Calculated properties

crystal  system  theory  remark  result
Pt/GaN junction, Pt(311) on GaN(10-10), with O_N at the interface  2.02×10¹⁴ atoms/cm²  DFT (r2SCAN)  a lone dopant may differ; an idealized interface; this method failed its lab check on Si and Ge  electron barrier height 0.92 eV; barrier height for hole injection from the contact 1.44 eV
PtTe2 on PtSeTe  -  r2SCAN+rVV10 with HSE06 band edges  -  conduction band offset ΔEc (positive if lower in PtSeTe) -0.194 eV
PdGa(111) on top of PtS2(0001)  -  r2SCAN+rVV10 with HSE06 band edges  this method failed a lab check: a barrier's change between two metals on one substrate  n-type Schottky barrier 0.46 eV; p-type Schottky barrier 0.74 eV
ZnSe1−xTex (x = 0.6875)–CdxMg1−xSe (x = 0.375) heterointerface, (001) orientation, at the in-plane lattice constant of InP  -  HSE06 + SOC  -  conduction band offset ΔEc (positive if lower in ZnSe0.3125Te0.6875) -0.512 eV; valence band offset ΔEv (positive if lower in Cd0.375Mg0.625Se) 1.219 eV; calculated band gap of ZnSe0.3125Te0.6875 1.854 eV; calculated band gap of Cd0.375Mg0.625Se 2.562 eV
Bi/GaN(0001) stack  -  DFT (r2SCAN)  -  energy per unit interface area 1.36 J/m^2
AlxGa1−xAs (x = 0.5)–GaAs1−xSbx (x = 0.0625) heterointerface, (001) orientation, at the in-plane lattice constant of GaAs  -  HSE06 + SOC  -  conduction band offset ΔEc (positive if lower in Al0.5Ga0.5As) -0.417 eV; valence band offset ΔEv (positive if lower in GaAs0.9375Sb0.0625) -0.405 eV; calculated band gap of Al0.5Ga0.5As 1.956 eV; calculated band gap of GaAs0.9375Sb0.0625 1.133 eV
Pnma YScO3(001) on P-43m Cu3NbSe4(110)  -  r2SCAN+rVV10 with HSE06 band edges  -  valence band offset ΔEv (positive if lower in Cu3NbSe4) -1.72 eV; conduction band offset ΔEc (positive if lower in Cu3NbSe4) 2.44 eV
ZrB2 on O-terminated diamond(001)  -  r2SCAN with HSE06 band edges  this method failed its lab check  n-type Schottky barrier 3.12 eV; p-type Schottky barrier 2.18 eV